At the SevenNet-l3i5 (machine-learned potential) level, rhombohedral La2 O6 Sr1 Zr1 (space group R3, No. 146) shows a formation energy per atom of -3.30 eV/atom.
At the RPA@r2SCAN level, hexagonal K1 Nb1 S2 (space group P-6m2, No. 187) shows a formation energy per atom of -1.43 eV/atom.